Computed values

* MgCd2STe2 (space group P3m1), (11-20) surface, 8.8 Å film: HSE06 hybrid DFT ionisation energy 6.17 eV
* As2O3 (arsenic trioxide), Si_As center (site 2 of 2) in a sheet, substituted fraction x = 1/8: HISS (remark: doubtful) ionisation energy 6.02 eV
* (010)-oriented orthorhombic Cd3Se2Te surface (space group Fdd2), 6.6 Å thick: HSE06 hybrid DFT ionisation energy 6.06 eV
* Cd2HgTe3 (space group Imm2), (010) surface, 20.7 Å film: r2SCAN+D3(BJ)-ATM ionisation energy 5.24 eV
* (11-20)-oriented hexagonal LiBaP surface (space group P63/mmc), 11.2 Å thick: vdW-DF3-opt2 ionisation energy 3.26 eV
* Mg2Cd3S5 (space group Imm2), (100) surface, 8.1 Å film: DFT (PBEsol) ionisation energy 6.23 eV
* (11-20)-oriented trigonal CsRhSe2 surface (space group P-3m1), 11.6 Å thick: vdW-DF2 ionisation energy 3.44 eV
* Mo4S5Se2Te, Sb_Se center (site 2 of 2) in a sheet, substituted fraction x = 1/8: HSEsol (remark: doubtful) ionisation energy 5.65 eV
* InClBr2 (space group P1), sheet, 2 layers: rVV10 ionisation energy 7.38 eV
* (100)-oriented tetragonal Li2BaAs2 surface (space group I4/mmm), 13.5 Å thick: TM ionisation energy 2.89 eV
* (110)-oriented tetragonal Ga2SnTe surface (space group I-42d), 8.7 Å thick: HISS+SOC ionisation energy 4.87 eV
* KZn4P3 (space group R-3m), (11-20) surface, 6.0 Å film: r2SCAN meta-GGA ionisation energy 4.44 eV
* Sr2NiO3Cl, (100) surface slab, roughly 8 Å in thickness, outermost Ni sites occupied by Co: HSE06 hybrid DFT ionisation energy 5.82 eV
* (100)-oriented tetragonal Si7C surface (space group I-42m), 10.3 Å thick: r2SCAN+rVV10 ionisation energy 4.92 eV
* In3Ga2P2Sb3 (space group R3m), (11-20) surface, 4.3 Å film: HSE06 hybrid DFT ionisation energy 5.46 eV
* (010)-oriented orthorhombic Rb2TiF5 surface (space group Immm), 9.5 Å thick: HSE06 hybrid DFT ionisation energy 3.56 eV